Computed values

At the r2SCAN molecular dynamics level, the recoil ejection of Al from the surface of initially bare Al(110), then modified (added O: 6.7 per nm²) (kick along the outward normal to the Al atom, which has 7 Al-Al and 4 Al-O bonds to the surface and lies 1.75 Å below the highest atom, 0.90 nm² cell at 0 K, one trajectory after a recoil of 8.683 eV) shows an aluminum height increase Δh at 67.09 fs of 3.56 Å, an aluminum height increase Δh at 84.18 fs of 4.08 Å and an aluminum height increase Δh at 99.18 fs of 4.50 Å.